TiN (100), bare, reaction [C4H7O]* + Mo(CO)6 → [C4H7O]Mo(CO)5* + CO at a full inhibitor layer of butanal (bound by butanal → C4H7O* + ½ H2; 5.6 per nm²), 1.78 nm² supercell; rev-vdW-DF2//r²SCAN+rVV10 (remark: not checked against measurements); reaction energy (from the separated reactants to the adsorbed products) 2.05 eV
clean (0001) surface of ruthenium, reaction [C6H17N2Si]* + Ru(acac)2(CO)2 → [C6H17N2Si]Ru(acac)2(CO)* + CO (Ru(acac)2(CO)2 = bis(acetylacetonato)dicarbonylruthenium) at a full inhibitor layer of bis(dimethylamino)dimethylsilane (bound by SiMe2(NMe2)2 → SiC6H17N2* + ½ H2; 1.9 per nm²), 1.57 nm² supercell; r²SCAN+rVV10 (remark: not checked against measurements); reaction energy (from the separated reactants to the adsorbed products) 0.37 eV; reaction energy (from the separated reactants to the separated products) 0.65 eV
amorphous Si3N4 surface with 4.3 NH2 nm⁻² and 4.3 NH nm⁻², reaction [C2H4S2]H* + Hf(NMe2)4 → [C2H4S2]Hf(NMe2)3* + HNMe2 (Hf(NMe2)4 = tetrakis(dimethylamido)hafnium) at a full inhibitor layer of 1,2-ethanedithiol (bound by ethanedithiol + NH2* → C2H5S2* + NH3; 3.4 per nm²), 1.16 nm² supercell; HSE06-D3(BJ)//r²SCAN+rVV10 (remark: not checked against measurements; its edge-sharing tetrahedra may be unusually reactive; one patch of a glass that a learned potential made; the reference layer relaxed to a lower form; the slab has a lower form); reaction energy (from the separated reactants to the adsorbed products) -1.94 eV; reaction energy (from the separated reactants to the separated products) -1.21 eV
clean (111) surface of platinum, reaction MoO2(acac)2 → MoO(acac)2* + O* (MoO2(acac)2 = bis(acetylacetonato)dioxomolybdenum), 1.67 nm² supercell; rev-vdW-DF2//r²SCAN+rVV10 (remark: not checked against measurements; its electronic state is in doubt); reaction energy (from the separated reactants to the adsorbed products) -1.17 eV
clean C54-TiSi2(001), reaction Ru(acac)3 → C15H20O6Ru* + H* (by C-H scission; Ru(acac)3 = tris(acetylacetonato)ruthenium), 1.57 nm² supercell; r²SCAN+rVV10 (remark: not checked against measurements; other bonds change too; the slab has a lower form); reaction energy (from the separated reactants to the adsorbed products) -5.61 eV
NiAl (110), bare, reaction Ru(tmm)(CO)3 → C7H5O3Ru* + H* (by C-H scission; Ru(tmm)(CO)3 = tricarbonyl(trimethylenemethane)ruthenium), 0.92 nm² supercell; RPBE//r²SCAN+rVV10 (remark: not checked against measurements); reaction energy (from the separated reactants to the adsorbed products, with the surface annealed) 1.40 eV
hydroxylated rutile SnO2(110) surface, terminal OH density 4.7 nm⁻² and bridging OH density 4.7 nm⁻², reaction O-H* + MoCl5 → O-MoCl4* + HCl, 1.29 nm² supercell; HSE06-D3(BJ)//r²SCAN+rVV10 (remark: not checked against measurements; other bonds change too; sensitive to the slab's thickness); reaction energy (from the separated reactants to the adsorbed products) -1.65 eV; reaction energy (from the separated reactants to the separated products) -1.33 eV; desorption energy of the gaseous product 0.32 eV
clean (110) surface of tungsten, reaction HfCp2Me2 → Hf(C5H5)2Me* + Me* (HfCp2Me2 = bis(cyclopentadienyl)dimethylhafnium) at a full inhibitor layer of aniline (bound by aniline → C6H6N* + ½ H2; 2.7 per nm²), less one molecule per cell,, 1.48 nm² supercell; optB88-vdW//r²SCAN+rVV10 (remark: not checked against measurements); reaction energy (from the separated reactants to the adsorbed products) -0.79 eV
clean (111) surface of copper, reaction Rh(acac)3 → C15H20O6Rh* + H* (by C-H scission; Rh(acac)3 = tris(acetylacetonato)rhodium), 1.48 nm² supercell; RPBE//r²SCAN+rVV10 (remark: not checked against measurements); reaction energy (from the separated reactants to the adsorbed products) 2.55 eV
a-SiO2 slab with 4.1 surface OH per nm², reaction O-[C3H9Si]* + Ta(NtBu)(NMe2)3 → O-Ta(NtBu)(NMe2)2* + [C3H9Si]NMe2 (Ta(NtBu)(NMe2)3 = (tert-butylimido)tris(dimethylamido)tantalum) at a full inhibitor layer of (dimethylamino)trimethylsilane (bound by SiMe3(NMe2) + H* → SiC3H9* + C2H7N; 2.8 per nm²), 1.45 nm² supercell; HSE06-D3(BJ)//r²SCAN+rVV10 (remark: not checked against measurements; one patch of a glass that a learned potential made; the slab has a lower form); reaction energy (from the separated reactants to the adsorbed products) 0.63 eV; reaction energy (from the separated reactants to the separated products) -0.14 eV
H-terminated Si0.5Ge0.5(100)-(2×1) (one H per dimer atom), reaction Ge-H* + Si3H8 → Ge-SiH3* + SiH3(SiH3), 1.22 nm² supercell; rev-vdW-DF2//r²SCAN+rVV10 (remark: not checked against measurements; one random arrangement of the alloy); reaction energy (from the separated reactants to the adsorbed products) -0.59 eV; reaction energy (from the separated reactants to the separated products) -0.38 eV; desorption energy of the gaseous product 0.21 eV
a-HfO2 slab with 6.7 surface OH per nm², reaction [CH3S]* + HfCl4 → Cl* + [CH3S]HfCl3 at a full inhibitor layer of methanethiol (bound by MeSH + OH* → CH3S* + H2O; 3.3 per nm²), less one molecule per cell,, 1.19 nm² supercell; HSE06-D3(BJ)//r²SCAN+rVV10 (remark: not checked against measurements; one patch of a glass that a learned potential made); reaction energy (from the separated reactants to the separated products) 0.12 eV
distorted cubic TaN(100), bare, reaction MoOCl4 → MoCl4* + O*, 1.54 nm² supercell; rev-vdW-DF2//r²SCAN+rVV10 (remark: not checked against measurements; a structure isn't fully relaxed; its electronic state is in doubt; the ideal slab's distortion is peculiar to this cell); reaction energy (from the separated reactants to the adsorbed products, with the surface annealed) -6.48 eV
bare amorphous Al2O3, reaction [C6H5N]H* + Ru(EtCp)2 → [C6H5N]Ru(EtCp)* + EtCpH (Ru(EtCp)2 = bis(ethylcyclopentadienyl)ruthenium) at a full inhibitor layer of aniline (bound by aniline → C6H6N* + H*; 2.7 per nm²), 1.11 nm² cell; optB88-vdW//r²SCAN+rVV10 (remark: not checked against measurements; one patch of a glass that a learned potential made); reaction energy (from the separated reactants to the adsorbed products) 0.74 eV
bare Co(0001), reaction Hf(OiPr)4 → C12H27HfO4* + H* (by C-H scission; Hf(OiPr)4 = tetraisopropoxohafnium), 1.47 nm² cell; RPBE//r²SCAN+rVV10 (remark: not checked against measurements); reaction energy (from the separated reactants to the adsorbed products) 1.54 eV
clean (110) surface of molybdenum, reaction C5H9O* + H2 → C5H10O + H* at a full inhibitor layer of pivalic acid (bound by tBuCOOH → C5H9O* + O* + ½ H2; 2.6 per nm²), 1.54 nm² supercell; RPBE//r²SCAN+rVV10 (remark: r2SCAN+rVV10 missed its lab check on layers' densities and losses); reaction energy (from the separated reactants to the adsorbed products) -0.17 eV; reaction energy (from the separated reactants to the separated products) 0.12 eV; reaction energy (from the separated reactants to the separated products, with the surface annealed) -0.05 eV; desorption energy of the gaseous product 0.29 eV
(0001)-oriented hexagonal La2O3 with a hydroxyl-terminated surface carrying 10.0 OH sites per nm², reaction MoO2Cl2 → MoO2Cl* + Cl* at a full inhibitor layer of aniline (bound by aniline + OH* → C6H6N* + H2O; 3.3 per nm²), less one molecule per cell,, 1.20 nm² supercell; HSE06-D3(BJ)//r²SCAN+rVV10 (remark: not checked against measurements; the slab has a lower form; the surface has many forms, and lower ones may exist); reaction energy (from the separated reactants to the adsorbed products) -1.76 eV
NH2/H-terminated Si(100)-(2×1) (one of each per dimer, all NH2 on the same side of the dimer row), reaction N-H* + MoO2Cl2 → N-MoOCl2(OH)*, 1.18 nm² supercell; optB88-vdW//r²SCAN+rVV10 (remark: not checked against measurements; other bonds change too); reaction energy (from the separated reactants to the adsorbed products) -1.56 eV
wurtzite CoO(0001) with 5.7 bridging OH per nm² (a model of cobalt's native oxide), reaction Ru(tmm)(CO)3 → Ru(tmm)(CO)2* + CO (Ru(tmm)(CO)3 = tricarbonyl(trimethylenemethane)ruthenium) at a full inhibitor layer of butylphosphonic acid (bound by BuPO3H2 → PC4H10O3* + H*; 2.8 per nm²), 1.40 nm² cell; HSE06-D3(BJ)//r²SCAN+rVV10 (remark: not checked against measurements; a product has no bond to the surface, and might desorb); reaction energy (from the separated reactants to the adsorbed products) 1.54 eV; reaction energy (from the separated reactants to the separated products) 1.77 eV
amorphous WO3 slab with a surface OH density of 4.1 per nm², modeling the native oxide on tungsten, reaction O-H* + Ru(EtCp)(dmpd) → O-Ru(EtCp)* + Hdmpd (Ru(EtCp)(dmpd) = (2,4-dimethylpentadienyl)(ethylcyclopentadienyl)ruthenium), 1.46 nm² supercell; optB88-vdW//r²SCAN+rVV10 (remark: not checked against measurements; one patch of a glass that a learned potential made); reaction energy (from the separated reactants to the adsorbed products) -1.42 eV; reaction energy (from the separated reactants to the separated products) -0.01 eV; desorption energy of the gaseous product 1.40 eV